DFT results

We ran r2SCAN+rVV10 on NaBaH [P4/nmm] and found that its DOS at the Fermi level is 0.24 per eV per atom.
When příbramite (CuSbSe₂) [Pnma, orthorhombic] is calculated with r2SCAN with spin–orbit coupling (remark: The undoped crystal's own electrons and holes change the coefficient by 10 μV/K or more up to 10¹⁸ per cm³ at 600 K and up to 10²⁰ at 900 K, and the second set's often at heavier doping and lower temperature too. Those values, of which some even have their sign reversed, hang on the gap, and on giving electrons and holes the same relaxation time. r2SCAN usually makes a gap too narrow), the Seebeck coefficient Sa of the undoped material at 300 K is -725 μV K⁻¹ and the intrinsic Seebeck coefficient along the b axis at 300 K is -750 μV K⁻¹.
When Ru₄Rh₄Pt [I4/mmm, tetragonal] is calculated with r²SCAN, the ruthenium electric field gradient (EFG) asymmetry parameter is 0.30.
When Cs₂HgSe₂ [Pbam, orthorhombic] is calculated with r2SCAN+rVV10, the size of the Hg NMR quadrupolar coupling CQ is 677 MHz and the highest-frequency Hg NQR line is 339 MHz.
When Fe₂CoRh [P4/mmm, tetragonal] is calculated with r2SCAN with spin–orbit coupling, the magnetocrystalline anisotropy K is -0.0026 MJ/m³ and the magnetocrystalline anisotropy energy is -0.0003 meV per magnetic atom.
When Im-3m Ta(110) on Pbca PdSe2(001) is calculated with r2SCAN+rVV10 with HSE06 band edges (remark: this method failed a lab check: a barrier's change between two metals on one substrate), the n-type Schottky barrier is 0.39 eV.
When NiPdPtIn [F-43m, cubic] is calculated with r2SCAN with spin–orbit coupling, the magnetocrystalline anisotropy K is -0.96 MJ/m³ and the magnetocrystalline anisotropy energy is -0.36 meV per magnetic atom.
When MnCuP [Pnma, orthorhombic] is calculated with r2SCAN with spin–orbit coupling, the orbital magnetic moment of manganese with spins along the b axis is 0.004 μ_B and the orbital moment per Mn atom (M ∥ a) is 0.005 μ_B.
We ran r²SCAN on CuAuGa₂Se₄ [I-42m, tetragonal] and found that its size of the Au NMR quadrupolar coupling CQ is 60.8 MHz and its highest-frequency Au NQR line is 30.4 MHz.
When inverse spinel CuFe₂O₄ [Imma, orthorhombic] is calculated with r2SCAN+U, the volume per atom is 10.6 Å³/atom.
When the random-alloy phase of Cu₂Cd₀.₂₅Fe₀.₇₅GeSe₄ [I-42m, tetragonal] is calculated with r²SCAN, the net spin magnetic moment per atom is 0.00 Bohr magnetons per atom.
When Sr₃TiMo₂O₉ [C2, monoclinic] is calculated with r2SCAN+U shifted to the HSE06 gap, the α_dir(589 nm) is 25 per μm.
When Rb₂ScNpS₄ [P2/m, monoclinic] is calculated with r2SCAN+rVV10, the Bader volume averaged over Rb sites is 26.9 Å³, the Bader volume averaged over Sc sites is 10.8 Å³, the Bader volume averaged over Np sites is 20.8 Å³ and the Bader volume averaged over S sites is 31.2 Å³.
When Sb substituting for Ge (Sb_Ge) in thortveitite-type Sc₂Ge₂O₇ (in the growth that favours it most) is calculated with r2SCAN with HSE06 band edges (remark: The perfect crystal gains by a distortion that a defect or a carrier set off in another calculation, so it is probably unstable at 0 K, and these numbers are for the undistorted form), the E_form (EF at midgap) is 0.96 eV.
When MnIr₆In₅ [Cmmm, orthorhombic] is calculated with r²SCAN, the manganese electric field gradient (EFG) asymmetry parameter is 0.89.
We ran r²SCAN on Ca₂PtIn [P4/mmm, tetragonal] and found that its main component Vzz of the EFG tensor at Pt is -6.04 ×10²¹ V/m² and its platinum electric field gradient (EFG) asymmetry parameter is 0.00.
We ran r2SCAN with HSE06 band edges on Ti on Nb's site in LuNbO4 [P2/c] (in the growth that favours it most) and found that its formation energy E_f of the defect with charge 0 for a Fermi level at the top of the valence band is 1.56 eV and its formation energy E_f of the defect with charge -1 for a Fermi level at the top of the valence band is 2.60 eV.
When RuRh₄Pt₄ [I4/mmm, tetragonal] is calculated with r²SCAN, the main component Vzz of the EFG tensor at Pt is 0.37 ×10²¹ V/m² and the platinum electric field gradient (EFG) asymmetry parameter is 0.68.
We ran r²SCAN on SrLaZn₃ [Cmcm, orthorhombic] and found that its calculated energy gap is 0.00 eV.
We ran r²SCAN on Cr₂RhIr [Cmmm, orthorhombic] and found that its main component Vzz of the EFG tensor at Ir is -7.74 ×10²¹ V/m², its iridium electric field gradient (EFG) asymmetry parameter is 0.72, its size of the Ir NMR quadrupolar coupling CQ is 153 MHz and its highest-frequency Ir NQR line is 82.7 MHz.
When MgFeTeO₆ [P312, trigonal] is calculated with r2SCAN+U, the lattice vibrational entropy at 50 K is 6.3 J/(mol K).
When tetragonal Sr₂MgMoO₆ (at 300 K) is calculated with r²SCAN, the κ_lat (a axis) is 2.0 W/m-K, the b-axis lattice thermal conductivity is 2.0 W/m-K and the c-axis phonon thermal conductivity kph is 2.3 W/m-K.
We ran r²SCAN on the 197Au Mössbauer parameters of Ca₄AgAuN₂ [Amm2, orthorhombic] and found that its nuclear quadrupole splitting of Au is -1.60 mm/s, its main component Vzz of the EFG tensor at Au is -14.4 ×10²¹ V/m² and its gold electric field gradient (EFG) asymmetry parameter is 0.55.
We ran HSE06 with a spin-orbit shift on the PbI₂/HfNBr vdW heterojunction and found that its calculated band gap Eg of HfNBr is 2.972 eV and its calculated band gap Eg of PbI₂ is 2.450 eV.